C6H9NO7S (space group P-1) by r²SCAN+rVV10 → me* (11° from [110]) 11 m₀, effective mass of electrons at an angle of 8° to the crystallographic c axis 25 m₀
BaCu2F8 (space group P-1) by r²SCAN → effective mass of electrons at an angle of 3° to the crystallographic c axis 3.0 m₀, electron mass in a direction 5° away from the perpendicular to the b–c plane 6.3 m₀